{"formula": "Rb2CaMnF6", "sg": "Fm-3m", "xc": "DFT (r2SCAN)", "density [g/cm³]": 3.87, "energy above competing phases [meV/atom]": 1, "cohesive energy [eV/atom]": 4.57}
{"formula": "MoO2Cl2", "sg": "Fmm2", "xc": "DFT-PBE", "density [g/cm³]": 2.71, "energy above competing phases [meV/atom]": -42, "cohesive energy [eV/atom]": 4.59, "expt.": "MoO2Cl2 (phase not stated): density = 3.31 g/cm³ (290 K)"}
{"formula": "Ac2MnTcO6", "sg": "Fm-3m", "xc": "r2SCAN+U", "density [g/cm³]": 8.73, "energy above competing phases [meV/atom]": 17}
{"formula": "Rb3Cr4F12", "sg": "R-3m, rhombohedral", "xc": "r2SCAN+U", "density [g/cm³]": 4.07, "energy above competing phases [meV/atom]": 45}
{"formula": "Cs5TlTe3", "sg": "Cm, monoclinic", "xc": "DFT-PBE", "density [g/cm³]": 4.02, "energy above competing phases [meV/atom]": 14, "cohesive energy [eV/atom]": 2.33}
{"formula": "Ruddlesden-Popper Sr3Mo2O7", "sg": "I4/mmm, tetragonal", "xc": "DFT-PBE", "density [g/cm³]": 5.73, "energy above competing phases [meV/atom]": 34, "cohesive energy [eV/atom]": 5.72, "states at Fermi level [per eV per atom]": 0.43}
{"formula": "Bi2CdSe4", "sg": "R-3m, rhombohedral", "xc": "r2SCAN+rVV10", "density [g/cm³]": 7.38, "energy above competing phases [meV/atom]": 6, "cohesive energy [eV/atom]": 2.98}
{"formula": "TiTaNb3Os3", "sg": "Pmma", "xc": "DFT (r2SCAN)", "density [g/cm³]": 13.96, "cohesive energy [eV/atom]": 7.48, "states at Fermi level [per eV per atom]": 0.30}
{"formula": "MnVO3-II", "xc": "r2SCAN+U", "density [g/cm³]": 5.11, "energy above competing phases [meV/atom]": 57}
{"formula": "TaCr2", "sg": "P63/mmc, hexagonal", "xc": "DFT-PBE", "density [g/cm³]": 11.34, "energy above competing phases [meV/atom]": 10, "cohesive energy [eV/atom]": 5.57, "states at Fermi level [per eV per atom]": 0.86, "expt.": "density = 11.2 g/cm³ (C14)"}
{"formula": "Sc8Rh", "sg": "P-62m", "xc": "DFT-PBE", "density [g/cm³]": 3.72, "energy above competing phases [meV/atom]": 22, "cohesive energy [eV/atom]": 4.51, "states at Fermi level [per eV per atom]": 1.24}
{"formula": "Ba2CoTaSe6", "sg": "Pnnm, orthorhombic", "xc": "r2SCAN+rVV10", "density [g/cm³]": 6.59, "energy above competing phases [meV/atom]": 10, "cohesive energy [eV/atom]": 4.76}
{"formula": "MnCN2", "sg": "R-3m, rhombohedral", "xc": "DFT (r2SCAN)", "density [g/cm³]": 3.46, "cohesive energy [eV/atom]": 5.41}
{"formula": "fcc Li", "xc": "DFT (r2SCAN)", "density [g/cm³]": 0.55, "energy above competing phases [meV/atom]": -1, "cohesive energy [eV/atom]": 1.58, "states at Fermi level [per eV per atom]": 0.47, "expt.": "density = 0.5445 g/cm³ (ccp, 78 K); Li (Im-3m): cohesive energy = 38.4 kcal/mol"}
{"formula": "Sc3Ru2Si3", "sg": "Cmcm, orthorhombic", "xc": "DFT-PBE", "density [g/cm³]": 5.16, "energy above competing phases [meV/atom]": 9, "cohesive energy [eV/atom]": 5.83, "states at Fermi level [per eV per atom]": 0.40}
{"formula": "CuMoI4", "sg": "Pmc21, orthorhombic", "xc": "r2SCAN+rVV10", "density [g/cm³]": 5.70, "energy above competing phases [meV/atom]": 100, "cohesive energy [eV/atom]": 2.88}